{"formula": "FeIr2", "sg": "P-3m1", "case": "(11-20) surface, 4.0 Å film", "xc": "r²SCAN", "total magnetic moment per atom [μB/atom]": 0.87}
{"formula": "NiPd6Co2", "sg": "Fmmm", "case": "(001) surface plane, 11.4 Å film", "xc": "HSE", "calculated band gap [eV]": 0.00}
{"formula": "tellurium(IV) bromide", "sg": "C2/c", "case": "neutral point defect Va_Br (2-fold site), 30-atom cell", "xc": "r2SCAN+rVV10", "net spin magnetic moment per cell [μ_B]": 1, "maximum local spin moment [μ_B]": 0.311}
{"formula": "CaLiAs", "sg": "Pnma", "case": "(001) surface plane, 15.7 Å film", "xc": "MS0", "electron affinity [eV]": 1.58}